First-principles data

compound	symmetry	system	functional	remark	formation energy at the VBM for charge state -1 [eV]
BiSiTe3	P-31m	Sb on Te's site, in the growth that favours it most	r2SCAN+rVV10 with HSE06 band edges	further charges may be stable	0.95